When an Al (111)/LaOCl (001) stack is calculated with r2SCAN+rVV10 with HSE06 band edges, the electron barrier is 1.61 eV. When monoclinic SrGa₄O₇ (100) with a hexagonal Er (10-10) overlayer is calculated with r2SCAN+rVV10 with HSE06 band edges (remark: this method failed a lab check: a barrier's change between two metals on one substrate; 4f levels left out), the electron barrier is 1.01 eV and the hole barrier is 3.36 eV. When Im-3m Mo(110) on P42/mnm CoF2(100) is calculated with r2SCAN+rVV10 with HSE06 band edges (remark: this method failed a lab check: a barrier's change between two metals on one substrate), the electron barrier is 2.51 eV and the hole barrier is 2.46 eV. We ran r2SCAN+rVV10 with HSE06 band edges on cubic AlP (110) with a cubic Al (110) overlayer (remark: this method failed a lab check: a barrier's change between two metals on one substrate) and found that its electron barrier is 0.718 eV and its hole barrier is 1.55 eV. We ran r2SCAN with hybrid band edges on the interface between B₀.₈Sr₀.₂O₁.₄ and 4H-SiC (remark: a learned potential made the glass; this method failed a lab check: barrier for electrons) and found that its electron barrier is 2.11 eV. When Im-3m V(111) on P-3m1 SrMg2N2(0001) is calculated with r2SCAN+rVV10 with HSE06 band edges (remark: this method failed a lab check: a barrier's change between two metals on one substrate), the electron barrier is 0.857 eV and the hole barrier is 2.09 eV. We ran r2SCAN+rVV10 with HSE06 band edges on cubic La₂O₃ (110) with a cubic Pd (110) overlayer, lattice match 2 (remark: this method failed a lab check: a barrier's change between two metals on one substrate) and found that its electron barrier is 2.34 eV and its hole barrier is 2.57 eV. When I4/mcm Ta2Ni(211) on Fm-3m KCl(100) is calculated with r2SCAN+rVV10 with HSE06 band edges (remark: this method failed a lab check: a barrier's change between two metals on one substrate), the electron barrier is 1.62 eV and the hole barrier is 4.97 eV. When cubic Cu₃VSe₄ (110) with a cubic TaN (100) overlayer is calculated with r2SCAN+rVV10 with HSE06 band edges (remark: this method failed a lab check: a barrier's change between two metals on one substrate), the electron barrier is 0.565 eV and the hole barrier is 1.13 eV. We ran r2SCAN+rVV10 with HSE06 band edges on trigonal CaMg₂Sb₂ (0001) with a tetragonal NbPd₃ (001) overlayer (remark: this method failed a lab check: a barrier's change between two metals on one substrate) and found that its electron barrier is 0.362 eV and its hole barrier is 0.813 eV. We ran r2SCAN+rVV10 with HSE06 band edges on single-layer α-In₂Se₃ (octahedral In down)/Zn (10-10) (remark: this method failed a lab check: a barrier's change between two contacts, against spectra) and found that its electron barrier is -0.543 eV and its hole barrier is 2.08 eV. When the interface between Al₀.₇Zn₀.₃O₀.₉₈N₀.₂₅ and GaN is calculated with r2SCAN with hybrid band edges (remark: a learned potential made the glass; this method failed a lab check: barrier for electrons), the electron barrier is 1.40 eV. When cubic Na₂Se (111) with a monoclinic CoGe (110) overlayer is calculated with r2SCAN+rVV10 with HSE06 band edges (remark: this method failed a lab check: a barrier's change between two metals on one substrate), the electron barrier is 1.14 eV and the hole barrier is 1.80 eV. When Im-3m Nb(110) on I-42d SiO2(110), fit 4 is calculated with r2SCAN+rVV10 with HSE06 band edges (remark: this method failed a lab check: a barrier's change between two metals on one substrate), the electron barrier is 2.86 eV and the hole barrier is 4.96 eV. When P42/mnm MoO2(100) on C2/m As2Te3(100) is calculated with r2SCAN+rVV10 with HSE06 band edges (remark: this method failed a lab check: a barrier's change between two metals on one substrate), the electron barrier is 0.626 eV and the hole barrier is 0.0395 eV. When hexagonal AlN (10-10) with a W (100) (Pm-3n) overlayer is calculated with r2SCAN+rVV10 with HSE06 band edges (remark: this method failed a lab check: a barrier's change between two metals on one substrate), the electron barrier is 2.51 eV and the hole barrier is 3.13 eV. We ran r2SCAN+rVV10 with HSE06 band edges on monoclinic Bi₂Se₃O₁₀ (100) with a cubic K (110) overlayer (remark: this method failed a lab check: a barrier's change between two metals on one substrate) and found that its electron barrier is 0.529 eV and its hole barrier is 4.16 eV. When single-layer WS₂/PdTe₂ is calculated with r2SCAN+rVV10 with HSE06 band edges (remark: this method failed a lab check: a barrier's change between two contacts, against spectra), the electron barrier is 0.961 eV and the hole barrier is 1.11 eV. We ran r2SCAN+rVV10 with HSE06 band edges on Fm-3m Au(111) on F-43m AlSb(110), fit 3 (remark: this method failed a lab check: a barrier's change between two metals on one substrate) and found that its electron barrier is 1.06 eV and its hole barrier is 0.493 eV. Experimentally, Au on AlSb has a Schottky barrier for electrons of 1.03 eV (300 K, n-type, chemically etched surface, I-V) and a Schottky barrier for holes of 0.53 eV ((110) face, 300 K, p-type, atomically clean surface, C-V). When Zr on Ge (100) is calculated with r2SCAN with HSE06 band edges, the electron barrier is 0.287 eV and the hole barrier is 0.366 eV. We ran r2SCAN+rVV10 with HSE06 band edges on orthorhombic GdScO₃ (100) with a cubic TaIr₃ (110) overlayer (remark: this method failed a lab check: a barrier's change between two metals on one substrate; 4f levels left out) and found that its electron barrier is 2.64 eV and its hole barrier is 3.64 eV. When cubic ZnTe (110) with a tetragonal Ti₅Se₄ (100) overlayer is calculated with r2SCAN+rVV10 with HSE06 band edges (remark: this method failed a lab check: a barrier's change between two metals on one substrate), the electron barrier is 1.04 eV and the hole barrier is 0.995 eV. We ran r2SCAN+rVV10 with HSE06 band edges on rhombohedral GeTe (11-20) with a tetragonal ZrAl₃ (101) overlayer (remark: this method failed a lab check: a barrier's change between two metals on one substrate) and found that its electron barrier is 0.734 eV. When Sc₃Si₅ on In₂AsP (110) is calculated with r2SCAN with HSE06 band edges (remark: this method failed a lab check: a barrier's change between two contacts on one III–V crystal; this method failed a lab check: a barrier's change between two nitrides or other such compounds on Si or Ge), the electron barrier is -0.154 eV and the hole barrier is 0.905 eV.